CaMg₂NP (P4/mmm, No. 123) by N12-SX → theoretical band gap 1.01 eV
Cs₂KInCl₄ (P2/m, No. 10) by PET-OMAD-S (machine-learned potential) → Voigt–Reuss–Hill shear modulus 7.14 GPa, Young's modulus (Voigt–Reuss–Hill average) 18.57 GPa, frequency of the highest optical mode at Γ in the computed cell 141.8 cm-1, Poisson's ratio (Hill) 0.301, isotropic aggregate VP 2.760 km/s, vt (polycrystal) 1.472 km/s
ordered SrAuP₀.₅As₀.₅ (P-6m2, No. 187) by rSCAN (remark: doubtful: it includes the strain energy of another functional's geometry) → heat of formation -1.03 eV per atom
ordered Mg₀.₂₅Cd₀.₇₅O (P-43m, No. 215), -0.75% uniaxial strain along [110] by MACE-MPA-0+D3(BJ) (machine-learned potential) → V/N 15.3 A^3/atom
Ca₂LaAlO (P4/mmm, No. 123) by r2SCAN meta-GGA → V/N 23.6 A^3/atom
InGaS2Te (Cc) by HSE06 hybrid DFT → vt (polycrystal) 1.786 km/s, elastic-constant Debye temperature TD 191.6 K
La2S2Se (Immm) by DFT (PBEsol) → vt (polycrystal) 1.845 km/s, elastic-constant Debye temperature TD 194.6 K
SrPtO₃ (Cmcm, No. 63) by r2SCAN meta-GGA → elastic-constant Debye temperature TD 422.4 K